PBEsol run on Fe6BSi2 (P-62m) finished: density of states within about 0.2 eV of the Fermi level = 0.618 states/eV per atom, spin polarisation near the Fermi level = -36.81 %, largest spin moment on one atom = 2.169 μB
r2SCAN run on rutile stannic oxide (P42/mnm, No. 136), sheared by +0.75% between the [110] and [001] axes finished: energy relative to the unstrained cell = 0.212 meV/atom, shear stress = 0.750 GPa
BEEF-vdW run on C9H7Sb3 (P-1) finished: density of states within about 0.4 eV of the Fermi level = 0.115 states/eV per atom
HSE06 run on BaSr2Li4 (Immm) (remark: doubtful: it relaxed to a cell whose proportions differ from the given one's by over 8%) finished: density of states within about 0.2 eV of the Fermi level = 0.682 states/eV per atom
MACE-MPA-0 (machine-learned potential) run on Sc5Ga3 (P63/mcm, No. 193) finished: volume = 21.3 Å³/atom
SevenNet-l3i5 (machine-learned potential) run on Ta9Ir (C2/m, No. 12), +1% [010] uniaxial strain finished: energy relative to the unstrained cell = 0.515 meV/atom, uniaxial stress, positive in tension = 0.929 GPa
HSE06 run on Ba2YInAg2S2Se4 (C2/m, No. 12), +0.75% [100] uniaxial strain finished: volume = 25.8 Å³/atom
r2SCAN run on Ga2Al5Sb7 (R3m, No. 160) finished: electron effective mass = 0.12 m_e